Calculated properties

CCSD(T)//ωB97X-D3(BJ) run on gas-phase ion-pair formation e⁻ + SiH2(SMe) → SiH2⁻ + SMe⁺ (rearranged) + e⁻ (remark: not checked against measurements) finished: thermodynamic threshold energy at 0 K = 9.49 eV
r²SCAN-D4//ωB97X-D3(BJ) run on gas-phase ion-pair formation e⁻ + Cu(nacnac)(NCMe) → Cu(NCMe)⁻ (as loosely held pieces) + nacnac⁺ (rearranged) + e⁻, NCMe: acetonitrile, nacnac: N,N'-dimethyl-2,4-pentanediiminato (remark: not checked against measurements) finished: thermodynamic threshold energy at 0 K = 7.82 eV